First-principles data

Sc2TeSeCl2 (C2/c, monoclinic) by r2SCAN+D3(BJ) => energy of formation -2.02 eV/atom
Au3CuSn4 (P-3m1), Sb substituting for Sn (site 1 of 4), 1 in 24 by GGA-PBEsol => density of states within about 0.4 eV of the Fermi level 0.358 states/eV per atom
InGa4AlN6 (R3, rhombohedral), neutral Al(Ga) center (site 2 of 2), relative to the pure elements, supercell of 24 atoms by r²SCAN => defect formation energy -2.01 eV
Ni7As2Te (I4/mmm, tetragonal), (100) slab, 7.6 Å thick film by DFT-LDA => density of states within about 0.2 eV of the Fermi level 0.799 states/eV per atom
ZrVO4 (C2/m, monoclinic), F(O) center (site 2 of 4), dopant: F, 4.17% by GGA-PBEsol (remark: doubtful) => calculated widest gap near the Fermi level 2.284 eV
Mn5Si3-type Zr5Si3 (P63/mcm), Li substituting for Si, 1 in 12 by HSE => substitution energy 3.72 eV
RbNaCdSe2 (Cccm, orthorhombic) by GGA-PBEsol => mean electron mass 0.19 m_e
Co3PtNi2Cu2Al8 (I4mm, tetragonal) by GAM => net moment 0.12 μB/atom
Cu2C3S3 (P-1, triclinic), Zn(Cu) center (site 3 of 3), site fraction 1/8 by GGA-PBEsol (remark: doubtful: the average over energy may be far from the value at the Fermi level itself, and can even change the other way) => density of states within about 0.4 eV of the Fermi level 0.165 states/eV per atom
CsCuS4 (P212121, orthorhombic), Ag(Cu) center, dopant: Ag, 25% by HSE => calculated widest gap near the Fermi level 2.822 eV, calculated gap between filled and empty levels 2.822 eV
Ca6As3O2 (Fmmm), Ge substituting for As (8-fold site), 1 in 9 by HISS => density of states within about 0.4 eV of the Fermi level 0.405 states/eV per atom
TiCo4Au (F-43m), V substituting for Ti, 1 in 4 by PBEsol+DMFT => largest lasting moment of a d shell in the paramagnet 0.672 μB, largest instantaneous moment of a d shell 2.082 μB
MnVB6 (Cm, monoclinic) by DFT-LDA => net moment 0.09 μB/atom
TiAl2Cu2 (R-3m) by GGA-PBEsol => density of states within about 0.4 eV of the Fermi level 0.671 states/eV per atom
Rb2SnAs2 (Ibam, orthorhombic), Ga(Sn) center, dopant: Ga, 10% by HSE => net spin moment of the cell 1 μB, largest spin moment on one atom 0.225 μB
ThOsSi3 (I4mm, tetragonal), (100) slab, 8.4 Å thick film by r²SCAN => work function 4.11 eV
MgPb3S3Se (Cm, monoclinic), (010) slab, 4.1 Å thick film by HSE => calculated band gap 2.82 eV
Pt2PTe3 (P-3m1) by HSE => density of states within about 0.4 eV of the Fermi level 0.247 states/eV per atom
Sc6N5 (C2/m, monoclinic), (110) slab, 4.5 Å thick film by r²SCAN => density of states within about 0.2 eV of the Fermi level 0.683 states/eV per atom
ordered YSc1.5In0.5N3 (P4mm, tetragonal), Cd(In) center, site fraction 1/4 by r2SCAN+SOC => calculated widest gap near the Fermi level 0.522 eV, calculated gap between filled and empty levels 0.000 eV
BaO8Cl2 (Fddd), P substituting for O (2-fold site), 1 in 32 by r²SCAN => substitution energy 4.67 eV
O'3-sodium nickel dioxide (C2/m, monoclinic), (100) slab, 10.0 Å thick film by GGA-PBEsol => surface energy 0.99 J/m2
In2GeSTe2 (I4mm, tetragonal) by HSEsol => calculated band gap 0.00 eV
Cu2Ag4ZnO8 (I4/mmm, tetragonal) by r²SCAN => density of states within about 0.4 eV of the Fermi level 0.448 states/eV per atom